compound & system & theory & remark & interstitial segregation energy from bulk NiAl at the lowest-energy segregation site (negative if exothermic) [eV] \\
\hline
interstitial O at the metastable form of the coincidence interface of NiAl(110) with N-terminated wurtzite AlN(000-1) & one solute atom per 0.93 nm², matched at 8:11 surface cells, rotated by 12.4°, AlN strained by 3.7% and -2.7% & RPBE & not checked against measurements; an idealized interface, with no sites tried inside the AlN; the clean interface may be only metastable; it's nearly two separate defects in one place & -2.82 \\